Calculated properties

When O on N's site in a stack of amorphous Ta2O5 between TiN(001) electrodes (4.2 Å inside the electrode from interface 1, at a site bonded to 6 Ti, 8.6×10¹³ per cm²) is calculated with DFT-PBEsol (remark: one site in one model; not checked against measurements), the formation energy with the electron reservoir at the electrode Fermi level and O2 and N2 molecules as the atomic reservoirs is -1.66 eV.
When the O site occupied by N in a stack of amorphous HfO2 between two TiN(111) contacts with an extra 5.2 O per nm² (1.3 Å from the electrode's outer plane at interface 1, at a site bonded to 1 Hf + 3 Ti, 8.6×10¹³ per cm²) is calculated with DFT-PBEsol (remark: one site in one model; includes a wider rearrangement of the stack; not checked against measurements), the formation energy with the electron reservoir at the electrode Fermi level and N2 and O2 molecules as the atomic reservoirs is 0.41 eV.
When H interstitial in a stack of amorphous ZrO2 between two TiN(001) electrodes (1.8 Å from the electrode's outer plane at interface 1, 8.6×10¹³ per cm²) is calculated with DFT-HSE06 (remark: one site in one model; far spins add noise; not checked against measurements), the defect formation energy at the electrode Fermi level, referenced to H2 molecules is -0.91 eV.
We ran LAK on Si on Hf's site in a stack of amorphous HfO2 between Ti3AlC(001) electrodes (3.2 Å from the electrode's outer plane at interface 1, in the amorphous HfO2, at a site bonded to 1 Al + 5 O, 7.2×10¹³ per cm²) (remark: one site in one model; far spins add noise; not checked against measurements) and found that its energy of formation with respect to silicon and hexagonal close-packed hafnium, evaluated at the electrode Fermi level is 3.83 eV.
When interstitial O in a stack of amorphous HfO2 between W(110) electrodes with 6.2 more O per nm² (8.5 Å from the electrode's outer plane at interface 1, in the amorphous HfO2, 8.8×10¹³ per cm²) is calculated with DFT-HSE06 (remark: one site in one model; includes a wider rearrangement of the stack; a lone defect's would differ; only one void was searched; not checked against measurements), the defect formation energy at the electrode Fermi level, referenced to O2 molecules is -3.52 eV.
We ran DFT-PBEsol on La replacing Hf in the Pt(111)/m-HfO2(010)/Pt(111) MIM stack (2.3 Å from the electrode's outer plane at interface 1, at a site bonded to 7 O, 9.4×10¹³ per cm²) (remark: one site in one model; includes another atom's leaving its site; not checked against measurements) and found that its formation energy E_form at the metal electrode's Fermi level (chemical potentials from dhcp La and hcp Hf) is -0.20 eV.
We ran LAK on a Ti vacancy in a stack of orthorhombic Hf0.5Zr0.5O2 between TiN(111) electrodes with 5.6 more O per nm² (2.3 Å inside the electrode from interface 1, at a site bonded to 6 N, 6.3×10¹³ per cm²) (remark: one site in one model; not checked against measurements) and found that its formation energy at the electrode's Fermi level (against hcp Ti) is 2.39 eV.
We ran DFT-r2SCAN on O vacancy in amorphous HfO2 stack with TaN(001) electrodes and 4.8 extra O per nm² (5.7 Å from the electrode's outer plane at interface 1, in the amorphous HfO2, at a site bonded to 3 Hf, 8.0×10¹³ per cm²) (remark: one site in one model; only metastable here; includes a wider rearrangement of the stack; not checked against measurements) and found that its defect formation energy at the electrode Fermi level, referenced to O2 molecules is 6.58 eV, its energy to transfer this site's O onto an already vacant N site of the electrode (negative if energetically favourable) is 4.68 eV and its energy to move O from this site to the nearer interface (negative if favorable) is 3.12 eV.
We ran DFT-PBEsol on a Mo(110)/monoclinic HfO2(010)/Mo(110) heterostructure with 5.6 added O atoms per nm² and Y replacing one Hf atom (3.0 Å from the electrode's outer plane at interface 1, in the monoclinic HfO2, at a site bonded to 7 O, 9.4×10¹³ per cm²) (remark: one site in one model; includes another atom's leaving its site; not checked against measurements) and found that its formation energy at the electrode's Fermi level (against hcp Y and hcp Hf) is -0.20 eV.
We ran LAK on an O vacancy in an Ru(0001)/amorphous SiO2/Ru(0001) stack with 1.1 more O per nm² (8.3 Å from the electrode's outer plane at interface 1, in the amorphous SiO2, at a site bonded to 2 Si, 10.5×10¹³ per cm²) (remark: one site in one model; not checked against measurements) and found that its defect formation energy at the electrode Fermi level, referenced to O2 molecules is 5.56 eV, its ΔE_scav for O from this site to an interstitial position in the bulk-like part of the electrode (< 0 favourable) is 6.42 eV and its energy to move O from this site to the nearer interface (negative if favorable) is 2.49 eV.
We ran DFT-PBEsol on a Ta vacancy in a stack of monoclinic HfO2(001) between TaC(001) electrodes (in the electrode's outer plane at interface 1, at a site bonded to 5 C + 1 O, 7.5×10¹³ per cm²) (remark: one site in one model; not checked against measurements) and found that its formation energy at the electrode's Fermi level (against bcc Ta) is 4.55 eV.
When O vacancy in amorphous Al2O3 stack with W(110) electrodes (8.4 Å from the electrode's outer plane at interface 2, in the amorphous Al2O3, at a site bonded to 3 Al, 8.8×10¹³ per cm²) is calculated with DFT-HSE06 (remark: one site in one model; includes a wider rearrangement of the stack; a lone defect's would differ; not checked against measurements), the defect formation energy at the electrode Fermi level, referenced to O2 molecules is 6.34 eV, the ΔE_scav for O from this site to an interstitial position in the bulk-like part of the electrode (< 0 favourable) is 7.05 eV and the energy to move O from this site to the nearer interface (negative if favorable) is 2.26 eV.
We ran DFT-PBEsol on a Ta vacancy in a stack of amorphous Al2O3 between TaN(001) electrodes with 4.8 more O per nm² (in the electrode's outer plane at interface 1, at a site bonded to 5 N + 1 O, 8.0×10¹³ per cm²) (remark: one site in one model; not checked against measurements) and found that its formation energy at the electrode's Fermi level (against bcc Ta) is 1.53 eV.
When an O vacancy in a stack of amorphous SiO2 between TiN(001) electrodes with 1.7 more O per nm² (8.3 Å from the electrode's outer plane at interface 2, in the amorphous SiO2, at a site bonded to 2 Si, 8.6×10¹³ per cm²) is calculated with DFT-HSE06 (remark: one site in one model; not checked against measurements), the defect formation energy at the electrode Fermi level, referenced to O2 molecules is 6.37 eV, the scavenging energy to move this site's O into the electrode (negative if favourable), on an inner site of the electrode's N, which is pushed towards the interface or into it is 4.80 eV, the energy to transfer this site's O onto an already vacant N site of the electrode (negative if energetically favourable) is 2.23 eV and the energy to move O from this site to the nearer interface (negative if favorable) is 2.13 eV.
We ran DFT-HSE06 on an O vacancy in a stack of amorphous Al2O3 between TiN(001) electrodes with 5.2 more O per nm² (1.9 Å from the electrode's outer plane at interface 1, at a site bonded to 2 Al + 1 Ti, 8.6×10¹³ per cm²) (remark: one site in one model; includes a wider rearrangement of the stack; not checked against measurements) and found that its defect formation energy at the electrode Fermi level, referenced to O2 molecules is 5.57 eV, its ΔE_scav for O from this site to an interstitial position in the bulk-like part of the electrode (< 0 favourable) is 7.31 eV, its energy to transfer this site's O onto an already vacant N site of the electrode (negative if energetically favourable) is 1.11 eV and its energy to move O from this site to the nearer interface (negative if favorable) is 3.57 eV.
We ran DFT-HSE06 on an O vacancy in an Mo(110)/amorphous SiO2/Mo(110) stack with 1.8 more O per nm² (8.1 Å from the electrode's outer plane at interface 1, in the amorphous SiO2, at a site bonded to 2 Si, 8.9×10¹³ per cm²) (remark: one site in one model; not checked against measurements) and found that its defect formation energy at the electrode Fermi level, referenced to O2 molecules is 5.49 eV, its ΔE_scav for O from this site to an interstitial position in the bulk-like part of the electrode (< 0 favourable) is 4.88 eV and its energy to move O from this site to the nearer interface (negative if favorable) is 1.52 eV.